Simulation summary

| crystal | symmetry | system | functional | remark | result |
|---|---|---|---|---|---|
| reaction Ru(Me-amd)2(CO)2* + H* → Ru(Me-amd)(CO)2* + HMe-amd* on Ru(10-11) | - | HMe-amd: N,N'-dimethylacetamidine, Me-amd: N,N'-dimethylacetamidinate | optB88-vdW//rev-vdW-DF2 | this method puts whole depositions too far uphill | energy change of the surface reaction, each species adsorbed on its own -0.69 eV |
| zircon-type hafnium silicate | - | oxygen–silicon divacancy, charge -1, spin 1/2, about C1 symmetry, nucleus: Hf with 8 O at 2.05 to 2.27 Å, 2.05 Å from the atom with the most spin | r2SCAN on HSE06 geometries | this charge is never the stable one | net unpaired spin inside the atomic Voronoi polyhedron -0.004 electrons |
| zirconium arsenide (Zr7As4) | C2/m | r2SCAN-relaxed structure, b < c < a | PBEsol + Boltzmann transport with a constant relaxation time | the same calculation in r2SCAN missed its lab check on Hall coefficients for a constant mean free path; a component's sign depends on the scattering that is assumed; so anisotropic that a polycrystal's value can lie far from the mean | ordinary Hall effect (OHE) coefficient averaged over orientations at 295 K (weak field, negative for electrons) 3.09 ×10⁻¹⁰ m³/C |
| clean Si-terminated Ge(001)-(2×1) | - | reaction AsH3(g) → AsH2* + H* (dissociative adsorption) at the two atoms of one dimer (bare Si and bare Si), periodic surface cell, 2.56 nm² | transition-state theory on HSE06-D3(BJ)//r2SCAN+rVV10 | r2SCAN+rVV10 missed its lab check on barriers | log10 of the surface reaction rate constant in s⁻¹, starting from the adsorbed state, at 300 °C 8.2; log10 of the surface reaction rate constant in s⁻¹, starting from the adsorbed state, at 400 °C 8.9; log10 of the surface reaction rate constant in s⁻¹, starting from the adsorbed state, at 500 °C 9.4 |
| the gas-phase dissociative electron attachment e⁻ + Pt(CO)2(PF3) → Pt(CO)2 + PF3⁻ | - | - | r2SCAN-D4//ωB97X-D3(BJ) | not checked against measurements | thermochemical threshold at 0 K 1.37 eV |
| m-ZrO2(-111) hydroxylated with 4.5 bridging OH nm⁻² | - | reaction O-H* + HfCl4 → O-HfCl3* + HCl at a full inhibitor layer of bis(dimethylamino)dimethylsilane (bound by SiMe2(NMe2)2 + H* → SiC4H12N* + C2H7N; 2.3 per nm²), 1.33 nm² periodic slab, gas held at 10 Pa | transition-state theory on ωB97M-V//r2SCAN+rVV10 | not checked against measurements; a higher saddle may lie on the way; from a constrained structure, not a true saddle; other bonds change too; the reference layer relaxed to a lower form; the true top may be higher; with estimated vibrations | log10 of the net rate per site in s⁻¹ at 150 °C, ignoring competing reactions -27.7; log10 of the net rate per site in s⁻¹ at 250 °C, ignoring competing reactions -22.5; log10 of the net rate per site in s⁻¹ at 350 °C, ignoring competing reactions -18.9 |
| a-InGaZnO4 at a low density of 5.24 g/cm³ | - | O atom (bonded to 2 In and 1 Ga; 2.95 Å from the defect) at interstitial H (charge -1; as a hydroxyl; nearest metals In at 2.6 Å, In at 2.6 Å, Ga at 2.7 Å, Ga at 2.8 Å and In at 2.8 Å) | HSE06 on r2SCAN geometries | such values missed their lab check; a learned potential made the glass; metals trap two of the electrons, and in HSE06 such forms are almost never as stable as charge +1 | ¹⁷O quadrupole coupling constant (C_Q) 3.73 MHz |
| the reactant complex of the gas-phase protolysis Zn(C2H5)2 + CH3CH(CH3)OH → Zn(CH3CH(CH3)O)(C2H5) + C2H6 | - | singlet | ωB97X-D3(BJ) | - | H–C distance (bond formed in the reaction) 3.02 Å; MBO(H–C) for the bond formed during the reaction 0.00 |
| SiClCH2CHCH2(ads) → CH2CHCH2(ads) + SiCl(ads) on mixed-terminated (Co/Si) CoSi(100) | - | - | rev-vdW-DF2 | this method missed its lab check | activation barrier relative to the adsorbed reactant 0.94 eV |
| the gas-phase dissociative electron attachment e⁻ + Ta(OEt) → Ta + OEt⁻ | - | - | PBE0-D3(BJ)//ωB97X-D3(BJ) | not checked against measurements; includes a large, rough spin-orbit shift; an atom's spin-orbit lowering may be too small | thermochemical threshold at 0 K 2.80 eV |
| CsCl-type RuAl(110) / one sheet of h-BN / CsCl-type RuAl(110) junction | - | layers from the bottom up, 5:12:5 surface unit cells, at most 1.4% strain, close-packed rows turned 5° then 5° layer by layer, zigzag rows for the sheet | r2SCAN + Landauer transport | this method missed its lab check on sharp joins of pure metals; an idealized interface; a layer is distorted or partly rebuilt | spin-up resistance-area product 14.3 fΩ m²; spin-down resistance-area product 12.1 fΩ m² |
| MoSe2 monolayer on a polar single-layer CuBiP2Se6 substrate | - | 2×2 overlayer on a 1×1 polar layer strained to match it, going from the state polarized away from MoSe2 to the state polarized toward it | rev-vdW-DF2 with spin-orbit coupling | not checked against measurements | relative electrostatic potential shift ΔV_avg (MoSe2 atomic-site average minus polar-layer atomic-site average) 0.330 V |
| nitrogen incorporated in place of oxygen in an amorphous In-Zn-O network (In-to-Zn ratio of 1 to 5) | - | O site initially coordinated by four Zn (1.95, 1.96, 1.96, 2.01 Å), Fermi level at the CBM, chemical potentials from ½N2 and ½O2 | DFT-HSE06 | a learned potential made the glass; not checked against measurements, and a related check on crystals missed; a single hole may be bound too weakly; one site in one model | defect formation energy, q = 0 4.86 eV |
| bixbyite In2O3 | Ia-3 | Al on In's site, S6-symmetric In site, charge +2, no free-carrier scattering, 1e20 defects/cm³ | HSE06 (partly with r2SCAN force constants) + T-matrix and Boltzmann transport | the same calculation in r2SCAN missed its lab check on dopants that give free carriers; the defect's scattering is probably a little low; rough, as an atom is too loosely held to be harmonic | mean phonon-defect scattering rate τ⁻¹ at 0.5 THz from the force-constant perturbation VK alone 4.1 ns⁻¹; mean phonon-defect scattering rate τ⁻¹ at 1 THz from the force-constant perturbation VK alone 320 ns⁻¹; mean phonon-defect scattering rate τ⁻¹ at 1.5 THz from the force-constant perturbation VK alone 40 ns⁻¹; mean phonon-defect scattering rate τ⁻¹ at 2 THz from the force-constant perturbation VK alone 35 ns⁻¹; mean phonon-defect scattering rate τ⁻¹ at 3 THz from the force-constant perturbation VK alone 110 ns⁻¹; mean phonon-defect scattering rate τ⁻¹ at 4 THz from the force-constant perturbation VK alone 110 ns⁻¹ |
| MeSO3H adsorbed on TiN(111), with a full layer of O in the places of the next N, and H on one O in three | - | intact molecule, surface coverage 1.08 nm^-2 | rev-vdW-DF2 | not checked against measurements; an idealized termination; at best metastable, as a reacted form is lower in r2SCAN+rVV10 | E_ads (negative for stable adsorption) -1.06 eV |
| cubic diamond (carbon) | - | substitutional Cl atom, defect charge +2, spin magnetic moment 1 μB | DFT-PBEsol | from a small supercell, whose images affect the defect strongly; the force constants are rough | stretching force constant between chlorine and each of its 3 nearest carbon atoms 8.7 eV/Å²; k_stretch(Cl–C) for the 4th nearest C 10.7 eV/Å² |
| the gas-phase dissociative electron attachment e⁻ + InMe3(NH3) → InMe2(NH3) + CH3⁻ | - | - | PBE0-D3(BJ)//ωB97X-D3(BJ) | not checked against measurements | thermochemical threshold at 0 K 2.79 eV |
| gaseous Li(allyl)⁺ | - | doublet, cation of: (allyl)lithium | ωB97X-D3(BJ) | - | E_ZPE 1.868 eV |
| the gas-phase dissociation Cr(acac)3⁺ → Cr(acac)2 + acac⁺ (rearranged) | - | acac: acetylacetonato | ωB97M-V//ωB97X-D3(BJ) | not checked against measurements; a ground state's spin is unsure; spin-contaminated | dissociation energy (T = 0 K) 4.03 eV |
| bare Ru(0001) vs. a-HfO2 (6.7 OH/nm²) | - | initial uptake of tetrakis(tert-butoxo)hafnium after the inhibitor (dimethylamino)trimethylsilane (100 Pa; a layer with a one-molecule gap in each cell wherever it stays), precursor pressure at the surface 10 Pa | transition-state theory on rev-vdW-DF2//r2SCAN+rVV10 (no better than guessing on published processes) | this method missed its lab check on sticking probabilities; first steps on ideal surfaces, not a film's selectivity; one patch of a glass that a learned potential made; this approach missed its lab check on selectivity; uptake on HfO2 is rough; uptake on Ru(0001) may be too high | orders of magnitude by which uptake on Ru(0001) is faster than on HfO2 at 150 °C 13.9; orders of magnitude by which uptake on Ru(0001) is faster than on HfO2 at 250 °C 11.5 |
| SiO2(101) (α-cristobalite) with a surface hydroxyl density of 4.9 nm⁻² in the form of single silanols | - | etch step (*O)3SiF + FNO(g) → (*O)2SiF2 + *ONO (FNO breaking the Si-O back bond), 1.63 nm^2 surface supercell | HSE06-D3(BJ)//r2SCAN+rVV10 | not checked against measurements | binding energy of the reactant on the surface before reaction (negative if bound) -0.41 eV; product energy with respect to the separated reactants 0.39 eV |
| FSG dielectric (SiOF) with [F] = 7 at.% (Si36F8O68) | - | one He atom, at one cell's limiting aperture, a ring window of 11 Si and 11 O atoms, centered 2.21 Å from the closest atom of the undeformed glass, nearest contact He–O 2.42 Å | transition-state theory on r2SCAN+rVV10 | not checked against measurements; the glass is a bond-switching model; uncertain by an order of magnitude or more; a real film may be far more permeable | log10 permeability coefficient (mol m⁻¹ s⁻¹ Pa⁻¹) for that cell at 25 °C, dilute gas -15.8; log10 permeability coefficient (mol m⁻¹ s⁻¹ Pa⁻¹) for that cell at 200 °C, dilute gas -14.7; log10 permeability coefficient (mol m⁻¹ s⁻¹ Pa⁻¹) for that cell at 400 °C, dilute gas -14.2; log10 permeability coefficient (mol m⁻¹ s⁻¹ Pa⁻¹) for that cell at 900 °C, dilute gas -13.6 |
| scandium monosilicide (ScSi) | Cmcm | Sc vacancy defect | DFT-PBEsol | the same calculation in r2SCAN missed its lab check on diffusion in compounds | migration energy along a 2.24 eV; diffusion activation energy Q along the a axis, defect formation plus migration, stoichiometric composition at 300 °C 4.50 eV; migration energy along the b axis 2.82 eV; activation energy for diffusion along b (formation + migration), stoichiometric crystal at 300 °C 5.08 eV; migration barrier along c 2.24 eV; defect formation energy plus migration barrier along the c axis, stoichiometric crystal at 300 °C 4.50 eV |
| the reaction AlCl2* → AlCl* + Cl* on Mo(321) | - | - | harmonic transition-state theory on r2SCAN+rVV10//rev-vdW-DF2 | the same calculation in rev-vdW-DF2 missed its lab check on barriers | log10 of the forward rate constant in s⁻¹ at 200 °C 11.5; log10 of the forward rate constant in s⁻¹ at 300 °C 11.7; log10 of the forward rate constant in s⁻¹ at 400 °C 11.9; lg(k_rev/s⁻¹) at 300 °C, site-normalised, unit coverages 3.9 |
| Zn–Hf pair (neutral atoms, isolated) | - | most stable electronic state found, E = 0 for the dissociated atoms | scalar-relativistic PBE0 | not checked against measurements; lacks spin-orbit coupling, which matters here | V(r = 1.6 Å) 12.51 eV; V(r = 1.8 Å) 5.865 eV; V(r = 2 Å) 2.492 eV; V(r = 2.2 Å) 0.812 eV; V(r = 2.4 Å) 0.041 eV; V(r = 2.6 Å) -0.263 eV |
| *N(CH3)2 → *CH3NCH2 + *H on the Al/Sc-terminated Al3Sc(111) facet | - | - | optB88-vdW//rev-vdW-DF2 | the same calculation in rev-vdW-DF2 missed its lab check | activation barrier relative to the adsorbed reactant 0.81 eV |
| tantalum sulfide (Ta6S) | P-1 | at the r2SCAN equilibrium geometry, lattice constants ordered a < c < b | LAK + Boltzmann transport with a constant relaxation time | the same calculation in r2SCAN missed its lab check on Hall coefficients for a constant mean free path; the mean Hall coefficient's sign depends on the scattering that is assumed | ordinary Hall effect (OHE) coefficient averaged over orientations at 295 K (weak field, negative for electrons) -8.16 ×10⁻¹⁰ m³/C |
| bond scission of adsorbed AlHCl2 that gives AlCl2* and H* on rhodium (111) | - | - | harmonic transition-state theory on rev-vdW-DF2 | this method missed its lab check on barriers | lg(k_rev/s⁻¹) at 300 °C, site-normalised, unit coverages 12.7; reactive sticking coefficient at 300 °C (log10) 0.0 |
| B2 MgAg | Pm-3m | r2SCAN structure | HSE06 + Boltzmann transport with a constant mean free path | the same calculation in r2SCAN missed its lab check | initial slope dρ_H/dB of the ordinary Hall resistivity at 295 K (negative if electron-like) 0.550 ×10⁻¹⁰ m³/C |
| Al(CH3CH(CH2)CH3)Cl2 adsorbed on Al/Ir-terminated IrAl(110) | - | - | rev-vdW-DF2 | this method missed its lab check on binding energies | harmonic-oscillator adsorption free energy at 10 Pa, 200 °C -0.75 eV; harmonic-oscillator adsorption free energy at 10 Pa, 300 °C -0.47 eV; harmonic-oscillator adsorption free energy at 10 Pa, 400 °C -0.18 eV |
| a single Ru adatom on W(100) | - | - | DFT-PBEsol | the same calculation in r2SCAN+rVV10 missed its lab check on metal adatoms | adsorption energy referenced to the isolated gas-phase atom (negative if bound) -8.018 eV |
| niobium (Nb) | Im-3m | vacancy-mediated W diffusion, substitutional on the Nb site, paired with V_Nb | RPBE on r2SCAN geometries | the same calculation in r2SCAN missed its lab check on differences between solutes | Ea for diffusion, equilibrium cv 3.88 eV; diffusion activation energy at constant vacancy concentration 1.27 eV |